First-principles data

Within SevenNet-l3i5 (machine-learned potential), tetragonal copper mercury indium telluride (Cu3Hg2In3Te8) (#81) (remark: without LO-TO splitting) is found to have a highest phonon wavenumber at q = 0 (without LO–TO splitting) of 164 cm^-1. Within DFT (PBEsol), tetragonal Ag2CuSbTe4 (#121) is found to have an average volume per atom of 30.3 Å^3/atom. Within DFT (PBEsol), hexagonal hafnium zirconium oxide (Hf5ZrO6) (#174) (shear strain of +4.5% between the [1-100] and [0001] directions) is found to have a lowest q = 0 optical phonon frequency ν_opt (minus sign if imaginary) of 128.4 cm^-1. zinc-blende InN (biaxial ε_∥ = -0.8%, (001) plane) was studied in PET-OMat-S+D3(BJ) (machine-learned potential), where its ΔE vs. the undeformed cell equals 0.912 meV/atom and its mean in-plane stress σ_∥ (positive = tensile) equals -1.161 GPa. Within SevenNet-l3i5 (machine-learned potential), Cd3In3P3Se2S (Cm) (remark: without LO-TO splitting) is found to have a highest phonon wavenumber at q = 0 (without LO–TO splitting) of 317 cm^-1. tetragonal Rb4SSe (#123) (biaxial ε_∥ = +0.5%, (001) plane) was studied in hybrid DFT (HSE06) (remark: without LO-TO splitting), where its highest phonon wavenumber at q = 0 (without LO–TO splitting) equals 153 cm^-1. Within DFT (r2SCAN), Rh10SnPb (C2/m) (+2% uniaxial strain along [100]) is found to have a DOS within ~0.4 eV of E_F of 1.200 states/eV per atom, a ΔE vs. the undeformed cell of 3.840 meV/atom and a uniaxial stress (tension positive) of 3.900 GPa. rhombohedral Sr-Pd-Ag compound Sr2PdAg (#160) was studied in MS0, where its E_f equals -0.38 eV per atom. tetragonal Cu-Ga-Al compound CuGaAl (#129) was studied in DFT (PBEsol), where its E_f equals -0.15 eV per atom. tetragonal Ti-Pt-Al compound TiPt4Al3 (#123) (using the TiRh4Al3 cell parameters) was studied in DFT (r2SCAN), where its DOS within ~0.2 eV of E_F equals 0.492 states/eV per atom. η-Ti3N2 (R-3m) was studied in PET-OMat-S (machine-learned potential), where its Hill-averaged shear modulus G_H equals 88.71 GPa, its isotropic Young's modulus in the Voigt–Reuss–Hill (VRH) scheme equals 230.3 GPa, its c11 equals 365.5 GPa, its c12 equals 87.01 GPa, its c13 equals 116.0 GPa and its c33 equals 339.1 GPa. Na2Be2PAs (P-6m2) was studied in DFT (PBEsol), where its lowest q = 0 optical phonon frequency ν_opt (minus sign if imaginary) equals 82.14 cm^-1, its ⟨ε_∞⟩ equals 7.941, its isotropic average of the lattice thermal conductivity tensor at 300 K equals 9.045 W m-1 K-1, its lattice thermal conductivity perpendicular to the c axis at 300 K equals 12.68 W m-1 K-1, its κ_L,c(300 K) equals 1.776 W m-1 K-1 and its average lattice thermal conductivity of the isotopically pure crystal at 300 K equals 9.045 W m-1 K-1. Ca2Co3Au (R-3m) (+2% biaxial strain in the (10-10) plane, other dimensions held) was studied in CHGNet 0.3.0 (machine-learned potential) (remark: without LO-TO splitting), where its highest phonon wavenumber at q = 0 (without LO–TO splitting) equals 209 cm^-1. monoclinic SrNbSbO6 (#8) was studied in DFT (PBEsol) (remark: without LO-TO splitting), where its highest phonon wavenumber at q = 0 (without LO–TO splitting) equals 831 cm^-1. Within HSEsol, rhombohedral yttrium carbide (YC6) (#166) (using the CaC6 cell parameters) is found to have a calculated energy gap of 0.00 eV. Within DFT (LDA), trigonal titanium tin telluride (TiSnTe4) (#156) (biaxial ε_∥ = +1.5%, (0001) plane) is found to have a DOS within ~0.2 eV of E_F of 0.580 states/eV per atom, a ΔE vs. the undeformed cell of 2.401 meV/atom and a mean in-plane stress σ_∥ (positive = tensile) of 1.124 GPa. MgZnTe2 (I-42d) (-1% biaxial strain in the (110) plane) was studied in SG4, where its average volume per atom equals 30.2 Å^3/atom. orthorhombic Sr4SbCl5 (#71) was studied in DFT (r2SCAN), where its E_f equals -2.42 eV per atom. tetragonal SrNi2B2N (#139) was studied in hybrid DFT (HSE06), where its E_f equals -0.51 eV per atom. rhombohedral KAg2SbCl6 (#148) was studied in DFT (PBEsol), where its calculated lowest direct band-gap energy E_dir equals 2.935 eV. Cd7Se6Te (R3m) was studied in MACE-MPA-0 (machine-learned potential), where its Hill-averaged shear modulus G_H equals 12.85 GPa, its isotropic Young's modulus in the Voigt–Reuss–Hill (VRH) scheme equals 34.68 GPa, its c11 equals 60.02 GPa, its c12 equals 29.70 GPa, its c13 equals 25.39 GPa and its c33 equals 63.60 GPa. rhombohedral Ca-Cu-Al compound CaCu2Al (#166) was studied in DFT (PBEsol), where its DOS within ~0.2 eV of E_F equals 0.441 states/eV per atom, its average electron speed at the Fermi level equals 7.338 10⁵ m/s, its Hill-averaged shear modulus G_H equals 34.61 GPa, its isotropic Young's modulus in the Voigt–Reuss–Hill (VRH) scheme equals 87.32 GPa, its c11 equals 164.5 GPa and its c12 equals 52.99 GPa. Within DFT (r2SCAN), Zr4SbC2As (P-6m2) is found to have an average volume per atom of 17.2 Å^3/atom. Within r²SCAN+D3(BJ), monoclinic HfZr2S2Se2Te2 (#8) (biaxial ε_∥ = -1.2%, (001) plane) is found to have a cell parameter a of 14.73 angstrom, a b of 3.733 angstrom, a cell parameter along the c axis of 9.007 angstrom, a density of 5.855 g/cm3, an average nearest-neighbor distance of 2.651 angstrom and a shortest bond length from S to its first coordination sphere of 2.498 angstrom.